Relaxed structures from a DFT study of these cases:
- the Σ3 (55-1)/(117)[1-10] asymmetric tilt grain boundary in fcc Cu; pulled along its normal at 0 K with the lateral lattice held, 53-site bicrystal 2.5 Å across at its narrowest with boundaries 13 Å apart
- a perfect crystal of fcc Cu; in its smallest cell

They can include metastable forms, forms that only their symmetry keeps from distorting, and reference structures, such as a clean host or a free molecule. Many lattices were held, and may come from another functional. Learned potentials proposed many of the starting structures, and made any amorphous part.

A periodic cell (53 Cu atoms), relaxed in r2SCAN with the lattice held, which leaves a tensile stress of 0.8 GPa along z:
53
Lattice="2.5334 0 0 1.2667 9.0461 0 0 1.2143 26.865" pbc="T T T"
Cu 1.9 0.026 0.187
Cu 3.163 6.725 0.864
Cu 0.628 3.85 0.988
Cu 1.89 1.786 1.854
Cu 1.895 8.661 2.436
Cu 1.895 5.316 2.452
Cu 0.626 3.308 3.403
Cu 3.162 6.936 3.782
Cu 1.898 1.236 4.229
Cu 1.894 4.933 4.871
Cu 1.897 8.431 5.289
Cu 0.631 2.895 5.807
Cu 3.161 6.517 6.336
Cu 1.898 0.955 6.79
Cu 1.897 4.525 7.318
Cu 1.896 8.094 7.846
Cu 0.632 2.533 8.3
Cu 3.162 6.155 8.829
Cu 1.896 0.62 9.346
Cu 1.898 4.116 9.765
Cu 1.895 7.814 10.406
Cu 0.63 2.114 10.855
Cu 3.164 5.741 11.233
Cu 1.896 3.735 12.185
Cu 3.162 9.435 12.2
Cu 1.896 7.265 12.782
Cu 3.163 5.201 13.648
Cu 0.628 2.321 13.768
Cu 1.895 9.022 14.45
Cu 1.897 6.63 15.159
Cu 1.896 3.997 15.408
Cu 1.895 1.594 15.92
Cu 3.163 8.219 16.533
Cu 3.163 5.609 17.011
Cu 0.63 3.17 17.469
Cu 1.897 9.782 17.998
Cu 1.897 7.255 18.479
Cu 1.896 4.76 19.009
Cu 1.897 2.303 19.509
Cu 3.163 8.86 19.987
Cu 3.163 6.374 20.483
Cu 0.63 3.89 21.018
Cu 0.63 1.405 21.514
Cu 1.896 7.962 21.991
Cu 1.897 5.503 22.492
Cu 1.896 3.009 23.021
Cu 3.163 9.528 23.502
Cu 3.164 7.094 24.031
Cu 0.63 4.654 24.489
Cu 0.63 2.045 24.969
Cu 1.898 8.67 25.58
Cu 1.896 6.266 26.09
Cu 1.896 3.634 26.342

A periodic cell (53 Cu atoms), relaxed in r2SCAN with the lattice held, which leaves a tensile stress of 6.0 GPa along z:
53
Lattice="2.5334 0 0 1.2667 9.0461 0 0 1.2143 27.671" pbc="T T T"
Cu 1.894 0.036 0.178
Cu 3.165 6.687 0.822
Cu 0.631 3.914 1.047
Cu 1.898 1.795 1.907
Cu 1.896 8.622 2.444
Cu 1.897 5.393 2.565
Cu 0.629 3.329 3.499
Cu 3.163 6.991 3.958
Cu 1.896 1.221 4.326
Cu 1.895 4.95 5.022
Cu 1.896 8.45 5.505
Cu 0.629 2.9 5.954
Cu 3.16 6.509 6.551
Cu 1.896 0.971 6.99
Cu 1.894 4.524 7.538
Cu 1.893 8.077 8.084
Cu 0.629 2.538 8.523
Cu 3.16 6.148 9.122
Cu 1.893 0.597 9.568
Cu 1.895 4.098 10.053
Cu 1.893 7.827 10.749
Cu 0.626 2.057 11.115
Cu 3.16 5.718 11.577
Cu 1.892 3.653 12.51
Cu 3.16 9.474 12.632
Cu 1.891 7.253 13.168
Cu 3.159 5.132 14.028
Cu 0.626 2.361 14.255
Cu 1.898 9.012 14.897
Cu 1.895 6.59 15.583
Cu 1.893 4.01 15.911
Cu 1.896 1.578 16.424
Cu 3.163 8.185 17.022
Cu 3.161 5.622 17.531
Cu 0.628 3.163 18.006
Cu 1.897 9.76 18.541
Cu 1.895 7.255 19.048
Cu 1.894 4.761 19.579
Cu 1.896 2.294 20.091
Cu 3.162 8.857 20.595
Cu 3.162 6.373 21.106
Cu 0.628 3.888 21.639
Cu 0.629 1.404 22.152
Cu 1.895 7.967 22.656
Cu 1.896 5.499 23.166
Cu 1.896 3.006 23.698
Cu 3.161 9.546 24.206
Cu 3.163 7.097 24.74
Cu 0.63 4.638 25.215
Cu 0.628 2.077 25.724
Cu 1.895 8.683 26.324
Cu 1.898 6.251 26.835
Cu 1.896 3.672 27.164

A periodic cell (53 Cu atoms), relaxed in r2SCAN with the lattice held, which leaves a tensile stress of 10.0 GPa along z:
53
Lattice="2.5334 0 0 1.2667 9.0461 0 0 1.2143 28.4769" pbc="T T T"
Cu 1.885 0.042 0.145
Cu 3.165 6.655 0.77
Cu 0.636 3.954 1.098
Cu 1.913 1.781 1.957
Cu 1.901 8.532 2.393
Cu 1.903 5.477 2.652
Cu 0.642 3.347 3.58
Cu 3.172 7.057 4.12
Cu 1.904 1.215 4.426
Cu 1.907 4.97 5.15
Cu 1.905 8.482 5.72
Cu 0.639 2.918 6.099
Cu 3.173 6.502 6.743
Cu 1.905 1.004 7.203
Cu 1.906 4.53 7.757
Cu 1.905 8.057 8.303
Cu 0.638 2.555 8.769
Cu 3.172 6.145 9.414
Cu 1.903 0.575 9.788
Cu 1.901 4.09 10.361
Cu 1.904 7.845 11.089
Cu 0.633 2 11.391
Cu 3.164 5.711 11.931
Cu 1.894 3.582 12.857
Cu 3.167 9.567 13.113
Cu 1.891 7.273 13.556
Cu 3.159 5.102 14.414
Cu 0.626 2.401 14.739
Cu 1.902 9.015 15.364
Cu 1.893 6.576 16.019
Cu 1.893 4.033 16.401
Cu 1.896 1.582 16.932
Cu 3.161 8.172 17.524
Cu 3.158 5.64 18.048
Cu 0.627 3.173 18.543
Cu 1.892 9.757 19.089
Cu 1.892 7.261 19.615
Cu 1.891 4.772 20.15
Cu 1.892 2.298 20.675
Cu 3.157 8.861 21.199
Cu 3.158 6.377 21.727
Cu 0.625 3.894 22.263
Cu 0.623 1.41 22.79
Cu 1.89 7.973 23.314
Cu 1.893 5.499 23.84
Cu 1.893 3.009 24.373
Cu 3.155 9.56 24.9
Cu 3.159 7.098 25.446
Cu 0.629 4.629 25.94
Cu 0.624 2.099 26.465
Cu 1.888 8.687 27.056
Cu 1.899 6.235 27.586
Cu 1.897 3.695 27.971

A periodic cell (53 Cu atoms), relaxed in r2SCAN with the lattice held, which leaves a tensile stress of 13.4 GPa along z:
53
Lattice="2.5334 0 0 1.2667 9.0461 0 0 1.2143 29.2829" pbc="T T T"
Cu 1.88 0.011 0.11
Cu 3.163 6.582 0.7
Cu 0.634 3.937 1.144
Cu 1.914 1.708 2.041
Cu 1.893 8.351 2.299
Cu 1.902 5.53 2.713
Cu 0.645 3.361 3.656
Cu 3.169 7.102 4.253
Cu 1.909 1.311 4.649
Cu 1.91 4.994 5.258
Cu 1.906 8.513 5.912
Cu 0.641 2.976 6.289
Cu 3.176 6.499 6.908
Cu 1.906 1.036 7.427
Cu 1.907 4.549 7.99
Cu 1.908 8.035 8.513
Cu 0.638 2.574 9.038
Cu 3.174 6.128 9.694
Cu 1.906 0.554 10.027
Cu 1.904 4.081 10.689
Cu 1.907 7.801 11.355
Cu 0.637 1.96 11.689
Cu 3.169 5.708 12.296
Cu 1.899 3.53 13.228
Cu 1.905 0.672 13.621
Cu 1.896 7.333 13.925
Cu 3.161 5.11 14.807
Cu 0.634 2.46 15.232
Cu 1.908 9.039 15.835
Cu 1.894 6.589 16.458
Cu 1.898 4.073 16.892
Cu 1.903 1.605 17.444
Cu 3.165 8.18 18.026
Cu 3.162 5.667 18.562
Cu 0.632 3.191 19.08
Cu 1.898 9.763 19.638
Cu 1.896 7.27 20.179
Cu 1.895 4.781 20.719
Cu 1.897 2.301 21.26
Cu 3.161 8.861 21.801
Cu 3.161 6.374 22.344
Cu 0.629 3.889 22.885
Cu 0.627 1.403 23.427
Cu 1.893 7.962 23.969
Cu 1.895 5.481 24.509
Cu 1.894 2.993 25.05
Cu 3.157 9.546 25.591
Cu 3.159 7.071 26.147
Cu 0.628 4.595 26.668
Cu 0.625 2.083 27.204
Cu 1.886 8.658 27.782
Cu 1.898 6.185 28.334
Cu 1.896 3.673 28.777

A periodic cell (53 Cu atoms), relaxed in r2SCAN with the lattice held, which leaves a tensile stress of 14.4 GPa along z:
53
Lattice="2.5334 0 0 1.2667 9.0461 0 0 1.2143 30.0888" pbc="T T T"
Cu 3.167 6.47 0.489
Cu 0.638 3.895 0.979
Cu 1.904 1.657 1.804
Cu 1.901 8.158 2.081
Cu 1.902 5.537 2.612
Cu 0.639 3.298 3.453
Cu 3.171 7.058 4.294
Cu 1.909 4.809 5.142
Cu 1.906 1.997 5.351
Cu 1.907 8.651 6.035
Cu 3.177 6.386 6.805
Cu 0.641 3.5 7.047
Cu 1.909 1.148 7.749
Cu 1.91 7.905 8.534
Cu 1.91 5.052 8.718
Cu 0.64 2.681 9.489
Cu 3.176 9.448 10.234
Cu 3.177 6.6 10.431
Cu 1.904 4.225 11.172
Cu 0.642 1.877 12.003
Cu 1.91 8.184 12.165
Cu 3.165 5.78 12.842
Cu 1.905 3.466 13.642
Cu 1.91 0.637 14.071
Cu 1.892 7.285 14.535
Cu 0.636 5.032 15.307
Cu 0.638 2.42 15.71
Cu 1.921 9.013 16.364
Cu 1.906 6.524 16.993
Cu 1.902 4.012 17.414
Cu 1.913 1.555 17.972
Cu 3.174 8.121 18.558
Cu 3.17 5.604 19.102
Cu 0.639 3.131 19.62
Cu 1.906 9.701 20.18
Cu 1.901 7.205 20.727
Cu 1.901 4.716 21.27
Cu 1.902 2.235 21.813
Cu 3.168 8.793 22.359
Cu 3.166 6.305 22.905
Cu 0.634 3.82 23.448
Cu 0.633 1.334 23.995
Cu 1.898 7.892 24.54
Cu 1.899 5.409 25.084
Cu 1.9 2.92 25.629
Cu 3.164 9.476 26.175
Cu 3.165 6.999 26.73
Cu 0.634 4.518 27.254
Cu 0.633 2.008 27.809
Cu 1.897 8.583 28.377
Cu 1.901 6.102 28.925
Cu 1.903 3.607 29.384
Cu 3.163 10.184 30.015

A periodic cell (53 Cu atoms), relaxed in r2SCAN with the lattice held, which leaves a tensile stress of 15.6 GPa along z:
53
Lattice="2.5334 0 0 1.2667 9.0461 0 0 1.2143 30.4918" pbc="T T T"
Cu 3.171 6.456 0.454
Cu 0.639 3.899 0.96
Cu 1.907 1.675 1.747
Cu 1.905 8.138 2.024
Cu 1.904 5.545 2.627
Cu 0.641 3.29 3.461
Cu 3.173 6.996 4.392
Cu 1.909 4.767 5.2
Cu 1.905 2.079 5.487
Cu 1.908 8.608 6.185
Cu 3.175 6.34 6.917
Cu 0.64 3.545 7.207
Cu 1.907 1.147 7.879
Cu 1.906 7.878 8.679
Cu 1.908 5.078 8.902
Cu 0.637 2.68 9.651
Cu 3.17 9.439 10.391
Cu 3.173 6.62 10.628
Cu 1.901 4.227 11.36
Cu 0.635 1.878 12.182
Cu 1.904 8.202 12.371
Cu 3.162 5.783 13.049
Cu 1.898 3.465 13.848
Cu 1.906 0.647 14.289
Cu 1.891 7.292 14.756
Cu 0.632 5.037 15.531
Cu 0.633 2.431 15.942
Cu 1.918 9.02 16.602
Cu 1.903 6.528 17.233
Cu 1.899 4.019 17.66
Cu 1.913 1.559 18.223
Cu 3.173 8.124 18.814
Cu 3.169 5.609 19.362
Cu 0.641 3.134 19.884
Cu 1.908 9.703 20.451
Cu 1.904 7.206 21.004
Cu 1.905 4.718 21.549
Cu 1.906 2.236 22.098
Cu 3.173 8.794 22.648
Cu 3.172 6.306 23.2
Cu 0.639 3.822 23.747
Cu 0.639 1.335 24.299
Cu 1.905 7.893 24.85
Cu 1.905 5.41 25.398
Cu 1.906 2.921 25.948
Cu 3.17 9.477 26.5
Cu 3.171 7 27.06
Cu 0.639 4.519 27.585
Cu 0.638 2.009 28.149
Cu 1.902 8.581 28.721
Cu 1.904 6.102 29.274
Cu 1.907 3.613 29.732
Cu 3.169 10.182 30.368

A periodic cell (53 Cu atoms), relaxed in r2SCAN with the lattice held, which leaves a tensile stress of 15.1 GPa along z:
53
Lattice="2.5334 0 0 1.2667 9.0461 0 0 1.2143 30.6933" pbc="T T T"
Cu 3.171 6.53 0.399
Cu 0.642 3.986 0.914
Cu 1.908 1.752 1.624
Cu 1.904 8.353 1.716
Cu 1.907 5.628 2.638
Cu 0.643 3.315 3.432
Cu 3.178 6.764 4.66
Cu 1.913 4.617 5.311
Cu 1.904 2.076 5.599
Cu 1.914 8.414 6.387
Cu 3.182 6.175 7.135
Cu 0.643 3.446 7.368
Cu 1.913 1.046 7.993
Cu 1.912 7.78 8.862
Cu 1.915 4.948 9.088
Cu 0.645 2.581 9.798
Cu 3.176 9.368 10.533
Cu 3.18 6.522 10.785
Cu 1.903 4.135 11.524
Cu 0.635 1.811 12.327
Cu 1.911 8.135 12.504
Cu 3.16 5.722 13.196
Cu 1.898 3.41 13.998
Cu 1.906 0.602 14.424
Cu 1.886 7.254 14.888
Cu 0.63 5.006 15.669
Cu 0.634 2.404 16.083
Cu 1.926 8.999 16.729
Cu 1.903 6.516 17.359
Cu 1.899 4.01 17.79
Cu 1.918 1.552 18.348
Cu 3.176 8.124 18.935
Cu 3.168 5.614 19.482
Cu 0.643 3.143 20.003
Cu 1.912 9.716 20.566
Cu 1.903 7.226 21.117
Cu 1.905 4.741 21.662
Cu 1.91 2.263 22.207
Cu 3.172 8.826 22.757
Cu 3.171 6.343 23.305
Cu 0.643 3.864 23.848
Cu 0.641 1.381 24.401
Cu 1.903 7.941 24.95
Cu 1.908 5.466 25.496
Cu 1.907 2.985 26.039
Cu 3.171 9.538 26.589
Cu 3.172 7.063 27.156
Cu 0.642 4.599 27.68
Cu 0.639 2.099 28.213
Cu 1.904 8.645 28.797
Cu 1.904 6.189 29.397
Cu 1.91 3.722 29.824
Cu 1.903 1.244 30.35

A periodic cell (53 Cu atoms), relaxed in PBEsol with the lattice held, which leaves a tensile stress of 0.8 GPa along z:
53
Lattice="2.5238 0 0 1.2619 9.0118 0 0 1.2097 26.7631" pbc="T T T"
Cu 1.9 0.024 0.178
Cu 3.154 6.696 0.854
Cu 0.63 3.832 0.978
Cu 1.888 1.776 1.841
Cu 1.892 5.293 2.436
Cu 1.891 8.626 2.417
Cu 0.627 3.293 3.384
Cu 3.153 6.908 3.76
Cu 1.892 1.231 4.209
Cu 1.889 4.911 4.846
Cu 1.891 8.396 5.263
Cu 0.63 2.882 5.78
Cu 3.151 6.489 6.305
Cu 1.891 0.95 6.758
Cu 1.89 4.505 7.284
Cu 1.889 8.061 7.809
Cu 0.628 2.522 8.263
Cu 3.15 6.128 8.788
Cu 1.889 0.614 9.304
Cu 1.89 4.099 9.722
Cu 1.888 7.78 10.359
Cu 0.628 2.102 10.808
Cu 3.15 5.717 11.184
Cu 1.889 3.716 12.132
Cu 3.151 9.396 12.15
Cu 1.887 7.234 12.727
Cu 3.153 5.177 13.59
Cu 0.626 2.314 13.715
Cu 1.893 8.985 14.389
Cu 1.893 6.602 15.094
Cu 1.891 3.983 15.348
Cu 1.892 1.585 15.854
Cu 3.155 8.184 16.463
Cu 3.154 5.588 16.943
Cu 0.63 3.154 17.397
Cu 1.893 9.741 17.924
Cu 1.893 7.225 18.405
Cu 1.892 4.74 18.93
Cu 1.894 2.29 19.428
Cu 3.154 8.823 19.906
Cu 3.155 6.347 20.4
Cu 0.631 3.872 20.93
Cu 0.632 1.396 21.426
Cu 1.893 7.929 21.903
Cu 1.894 5.479 22.4
Cu 1.894 2.994 22.926
Cu 3.157 9.489 23.408
Cu 3.156 7.064 23.934
Cu 0.631 4.631 24.389
Cu 0.634 2.036 24.867
Cu 1.897 8.634 25.477
Cu 1.892 6.237 25.983
Cu 1.894 3.617 26.237

A periodic cell (53 Cu atoms), relaxed in PBEsol with the lattice held, which leaves a tensile stress of 6.2 GPa along z:
53
Lattice="2.5238 0 0 1.2619 9.0118 0 0 1.2097 27.566" pbc="T T T"
Cu 1.888 0.038 0.171
Cu 3.149 6.661 0.813
Cu 0.625 3.902 1.038
Cu 1.885 1.79 1.894
Cu 1.887 8.591 2.427
Cu 1.887 5.374 2.551
Cu 0.622 3.316 3.48
Cu 3.148 6.967 3.937
Cu 1.886 1.216 4.303
Cu 1.884 4.931 4.998
Cu 1.886 8.419 5.481
Cu 0.624 2.89 5.926
Cu 3.145 6.485 6.521
Cu 1.886 0.969 6.959
Cu 1.885 4.508 7.504
Cu 1.883 8.047 8.048
Cu 0.624 2.531 8.487
Cu 3.145 6.126 9.082
Cu 1.883 0.596 9.526
Cu 1.885 4.085 10.01
Cu 1.883 7.801 10.705
Cu 0.621 2.048 11.07
Cu 3.146 5.699 11.528
Cu 1.883 3.641 12.457
Cu 3.146 9.438 12.582
Cu 1.882 7.226 13.114
Cu 3.145 5.114 13.97
Cu 0.621 2.354 14.196
Cu 1.888 8.978 14.838
Cu 1.885 6.566 15.518
Cu 1.883 3.999 15.848
Cu 1.886 1.575 16.355
Cu 3.149 8.155 16.953
Cu 3.146 5.605 17.461
Cu 0.623 3.153 17.933
Cu 1.888 9.725 18.465
Cu 1.886 7.23 18.972
Cu 1.885 4.745 19.5
Cu 1.886 2.286 20.009
Cu 3.149 8.825 20.512
Cu 3.148 6.35 21.022
Cu 0.624 3.875 21.552
Cu 0.625 1.4 22.063
Cu 1.886 7.938 22.565
Cu 1.886 5.479 23.074
Cu 1.887 2.995 23.602
Cu 3.148 9.512 24.109
Cu 3.149 7.071 24.64
Cu 0.625 4.621 25.113
Cu 0.624 2.07 25.621
Cu 1.888 8.65 26.219
Cu 1.887 6.226 26.726
Cu 1.886 3.659 27.056

A periodic cell (53 Cu atoms), relaxed in PBEsol with the lattice held, which leaves a tensile stress of 10.4 GPa along z:
53
Lattice="2.5238 0 0 1.2619 9.0118 0 0 1.2097 28.3689" pbc="T T T"
Cu 1.877 0.04 0.144
Cu 3.151 6.63 0.768
Cu 0.629 3.94 1.087
Cu 1.894 1.783 1.938
Cu 1.886 8.523 2.401
Cu 1.891 5.449 2.64
Cu 0.628 3.328 3.564
Cu 3.15 7.028 4.096
Cu 1.886 1.19 4.389
Cu 1.887 4.944 5.127
Cu 1.887 8.442 5.697
Cu 0.624 2.894 6.066
Cu 3.148 6.47 6.714
Cu 1.886 0.991 7.173
Cu 1.886 4.504 7.722
Cu 1.884 8.017 8.269
Cu 0.623 2.538 8.729
Cu 3.146 6.116 9.378
Cu 1.884 0.566 9.746
Cu 1.883 4.065 10.316
Cu 1.884 7.819 11.055
Cu 0.621 1.98 11.346
Cu 3.143 5.681 11.88
Cu 1.881 3.56 12.802
Cu 3.149 9.501 13.045
Cu 1.875 7.228 13.505
Cu 3.142 5.068 14.356
Cu 0.622 2.38 14.675
Cu 1.897 8.97 15.3
Cu 1.885 6.54 15.953
Cu 1.883 4.008 16.336
Cu 1.891 1.566 16.861
Cu 3.151 8.132 17.452
Cu 3.147 5.611 17.975
Cu 0.626 3.152 18.467
Cu 1.89 9.711 19.011
Cu 1.886 7.226 19.537
Cu 1.887 4.747 20.069
Cu 1.888 2.281 20.591
Cu 3.149 8.821 21.114
Cu 3.148 6.348 21.64
Cu 0.626 3.873 22.173
Cu 0.625 1.399 22.699
Cu 1.885 7.939 23.222
Cu 1.888 5.474 23.745
Cu 1.888 2.994 24.276
Cu 3.147 9.521 24.803
Cu 3.148 7.069 25.346
Cu 0.627 4.609 25.837
Cu 0.623 2.089 26.361
Cu 1.883 8.654 26.952
Cu 1.889 6.212 27.476
Cu 1.889 3.68 27.859

A periodic cell (53 Cu atoms), relaxed in PBEsol with the lattice held, which leaves a tensile stress of 14.1 GPa along z:
53
Lattice="2.5238 0 0 1.2619 9.0118 0 0 1.2097 29.1718" pbc="T T T"
Cu 1.871 0.031 0.114
Cu 3.15 6.598 0.73
Cu 0.631 3.952 1.124
Cu 1.9 1.756 1.983
Cu 1.884 8.433 2.363
Cu 1.891 5.505 2.71
Cu 0.631 3.335 3.636
Cu 3.15 7.08 4.231
Cu 1.886 1.196 4.496
Cu 1.889 4.955 5.236
Cu 1.886 8.473 5.889
Cu 0.624 2.904 6.21
Cu 3.15 6.457 6.875
Cu 1.885 1.018 7.398
Cu 1.885 4.505 7.939
Cu 1.886 7.987 8.468
Cu 0.622 2.547 8.994
Cu 3.147 6.108 9.668
Cu 1.885 0.529 9.977
Cu 1.881 4.051 10.635
Cu 1.885 7.821 11.388
Cu 0.622 1.92 11.639
Cu 3.14 5.67 12.235
Cu 1.882 3.498 13.159
Cu 1.889 0.56 13.502
Cu 1.871 7.242 13.892
Cu 3.142 5.047 14.747
Cu 0.622 2.402 15.138
Cu 1.903 8.97 15.756
Cu 1.884 6.528 16.393
Cu 1.884 4.017 16.814
Cu 1.895 1.565 17.358
Cu 3.151 8.121 17.947
Cu 3.147 5.615 18.484
Cu 0.628 3.151 18.995
Cu 1.891 9.703 19.552
Cu 1.887 7.223 20.093
Cu 1.886 4.745 20.632
Cu 1.89 2.277 21.17
Cu 3.149 8.815 21.711
Cu 3.149 6.341 22.251
Cu 0.626 3.868 22.792
Cu 0.626 1.394 23.332
Cu 1.885 7.932 23.872
Cu 1.888 5.465 24.41
Cu 1.888 2.987 24.949
Cu 3.145 9.517 25.49
Cu 3.147 7.058 26.047
Cu 0.628 4.594 26.559
Cu 0.622 2.09 27.095
Cu 1.88 8.644 27.684
Cu 1.889 6.192 28.228
Cu 1.891 3.681 28.651

A periodic cell (53 Cu atoms), relaxed in PBEsol with the lattice held, which leaves a tensile stress of 15.0 GPa along z:
53
Lattice="2.5238 0 0 1.2619 9.0118 0 0 1.2097 29.9747" pbc="T T T"
Cu 3.151 6.441 0.486
Cu 0.629 3.87 0.971
Cu 1.89 1.636 1.808
Cu 1.89 8.131 2.077
Cu 1.887 5.503 2.593
Cu 0.627 3.281 3.44
Cu 3.149 7.029 4.259
Cu 1.89 4.792 5.116
Cu 1.887 1.945 5.294
Cu 1.887 8.609 5.987
Cu 3.151 6.358 6.77
Cu 0.627 3.454 6.986
Cu 1.887 1.128 7.701
Cu 1.889 7.869 8.485
Cu 1.889 5.005 8.657
Cu 0.623 2.657 9.433
Cu 3.15 9.402 10.182
Cu 3.15 6.554 10.366
Cu 1.88 4.196 11.112
Cu 0.624 1.858 11.945
Cu 1.889 8.137 12.101
Cu 3.135 5.748 12.776
Cu 1.884 3.443 13.578
Cu 1.889 0.623 14.004
Cu 1.864 7.248 14.468
Cu 0.621 5.005 15.238
Cu 0.624 2.403 15.639
Cu 1.912 8.97 16.293
Cu 1.892 6.493 16.919
Cu 1.887 3.99 17.339
Cu 1.903 1.541 17.895
Cu 3.159 8.083 18.482
Cu 3.153 5.575 19.023
Cu 0.634 3.11 19.538
Cu 1.898 9.655 20.098
Cu 1.894 7.17 20.643
Cu 1.893 4.69 21.184
Cu 1.896 2.218 21.726
Cu 3.157 8.751 22.27
Cu 3.155 6.273 22.814
Cu 0.633 3.797 23.356
Cu 0.632 1.319 23.9
Cu 1.893 7.854 24.444
Cu 1.893 5.38 24.987
Cu 1.893 2.9 25.529
Cu 3.154 9.431 26.074
Cu 3.154 6.964 26.627
Cu 0.63 4.491 27.15
Cu 0.63 1.993 27.701
Cu 1.892 8.542 28.268
Cu 1.89 6.071 28.813
Cu 1.891 3.583 29.276
Cu 3.153 10.139 29.899

A periodic cell (53 Cu atoms), relaxed in PBEsol with the lattice held, which leaves a tensile stress of 16.2 GPa along z:
53
Lattice="2.5238 0 0 1.2619 9.0118 0 0 1.2097 30.3762" pbc="T T T"
Cu 3.149 6.422 0.456
Cu 0.628 3.87 0.957
Cu 1.893 1.651 1.752
Cu 1.887 8.098 2.033
Cu 1.887 5.508 2.615
Cu 0.63 3.271 3.451
Cu 3.15 6.984 4.349
Cu 1.894 4.754 5.176
Cu 1.89 2.04 5.448
Cu 1.893 8.592 6.134
Cu 3.156 6.326 6.875
Cu 0.632 3.516 7.157
Cu 1.894 1.139 7.842
Cu 1.892 7.853 8.627
Cu 1.894 5.048 8.845
Cu 0.63 2.67 9.6
Cu 3.152 9.4 10.342
Cu 3.154 6.587 10.564
Cu 1.889 4.211 11.301
Cu 0.626 1.868 12.123
Cu 1.89 8.162 12.307
Cu 3.149 5.763 12.982
Cu 1.886 3.45 13.783
Cu 1.89 0.641 14.221
Cu 1.883 7.262 14.687
Cu 0.623 5.017 15.458
Cu 0.625 2.419 15.869
Cu 1.896 8.983 16.529
Cu 1.889 6.502 17.155
Cu 1.888 4.003 17.582
Cu 1.892 1.551 18.146
Cu 3.153 8.09 18.734
Cu 3.151 5.585 19.28
Cu 0.629 3.119 19.801
Cu 1.891 9.662 20.367
Cu 1.889 7.175 20.917
Cu 1.888 4.696 21.463
Cu 1.89 2.223 22.009
Cu 3.151 8.755 22.56
Cu 3.152 6.277 23.109
Cu 0.629 3.801 23.654
Cu 0.626 1.323 24.204
Cu 1.887 7.855 24.754
Cu 1.89 5.383 25.301
Cu 1.888 2.903 25.848
Cu 3.148 9.432 26.399
Cu 3.151 6.963 26.957
Cu 0.627 4.491 27.483
Cu 0.626 1.991 28.042
Cu 1.887 8.537 28.614
Cu 1.888 6.067 29.164
Cu 1.891 3.585 29.625
Cu 3.145 10.13 30.258

A periodic cell (53 Cu atoms), relaxed in PBEsol with the lattice held, which leaves a tensile stress of 16.7 GPa along z:
53
Lattice="2.5238 0 0 1.2619 9.0118 0 0 1.2097 30.5769" pbc="T T T"
Cu 3.152 6.429 0.427
Cu 0.631 3.889 0.942
Cu 1.896 1.674 1.712
Cu 1.89 8.114 1.969
Cu 1.89 5.532 2.621
Cu 0.631 3.282 3.453
Cu 3.152 6.938 4.425
Cu 1.893 4.734 5.216
Cu 1.891 2.087 5.519
Cu 1.89 8.557 6.227
Cu 3.153 6.298 6.952
Cu 0.63 3.532 7.245
Cu 1.887 1.138 7.911
Cu 1.886 7.839 8.716
Cu 1.891 5.052 8.945
Cu 0.621 2.666 9.686
Cu 3.145 9.398 10.427
Cu 3.151 6.59 10.668
Cu 1.875 4.205 11.402
Cu 0.616 1.868 12.218
Cu 1.886 8.167 12.409
Cu 3.128 5.76 13.089
Cu 1.875 3.449 13.889
Cu 1.886 0.648 14.329
Cu 1.856 7.266 14.795
Cu 3.136 5.02 15.571
Cu 0.616 2.426 15.985
Cu 1.915 8.989 16.643
Cu 1.883 6.51 17.273
Cu 1.879 4.01 17.704
Cu 1.902 1.556 18.269
Cu 3.155 8.098 18.859
Cu 3.146 5.594 19.406
Cu 0.633 3.127 19.929
Cu 1.894 9.669 20.498
Cu 1.888 7.184 21.05
Cu 1.89 4.706 21.595
Cu 1.892 2.233 22.146
Cu 3.154 8.766 22.697
Cu 3.152 6.288 23.248
Cu 0.63 3.813 23.796
Cu 0.63 1.335 24.348
Cu 1.891 7.867 24.9
Cu 1.89 5.394 25.449
Cu 1.893 2.916 25.997
Cu 3.152 9.445 26.551
Cu 3.151 6.976 27.112
Cu 0.63 4.506 27.638
Cu 0.629 2.007 28.199
Cu 1.888 8.55 28.772
Cu 1.891 6.081 29.329
Cu 1.892 3.606 29.788
Cu 3.149 10.147 30.412

A periodic cell (53 Cu atoms), relaxed in RPBE with the lattice held, which leaves a tensile stress of 0.6 GPa along z:
53
Lattice="2.6022 0 0 1.3011 9.2917 0 0 1.2473 27.5943" pbc="T T T"
Cu 1.943 0.019 0.186
Cu 3.254 6.895 0.88
Cu 0.65 3.946 1.011
Cu 1.958 1.829 1.902
Cu 1.952 5.452 2.516
Cu 1.952 8.895 2.496
Cu 0.652 3.392 3.493
Cu 3.253 7.118 3.88
Cu 1.952 1.268 4.346
Cu 1.949 5.06 5.001
Cu 1.951 8.654 5.432
Cu 0.648 2.969 5.964
Cu 3.249 6.687 6.505
Cu 1.949 0.976 6.972
Cu 1.949 4.642 7.514
Cu 1.947 8.308 8.057
Cu 0.648 2.598 8.523
Cu 3.249 6.314 9.064
Cu 1.947 0.631 9.597
Cu 1.948 4.224 10.028
Cu 1.947 8.016 10.683
Cu 0.646 2.166 11.147
Cu 3.248 5.892 11.535
Cu 1.947 3.832 12.512
Cu 3.248 9.681 12.531
Cu 1.945 7.455 13.125
Cu 3.248 5.337 14.017
Cu 0.646 2.391 14.151
Cu 1.95 9.265 14.842
Cu 1.948 6.805 15.569
Cu 1.948 4.11 15.834
Cu 1.949 1.634 16.352
Cu 3.25 8.437 16.979
Cu 3.249 5.762 17.477
Cu 0.648 3.252 17.943
Cu 1.949 10.042 18.485
Cu 1.948 7.449 18.982
Cu 1.948 4.884 19.523
Cu 1.95 2.359 20.036
Cu 3.249 9.095 20.528
Cu 3.25 6.541 21.038
Cu 0.648 3.989 21.585
Cu 0.648 1.435 22.094
Cu 1.948 8.171 22.586
Cu 1.95 5.646 23.1
Cu 1.949 3.081 23.64
Cu 3.249 9.78 24.138
Cu 3.251 7.279 24.679
Cu 0.649 4.768 25.145
Cu 0.647 2.094 25.644
Cu 1.947 8.896 26.271
Cu 1.952 6.422 26.789
Cu 1.949 3.727 27.054
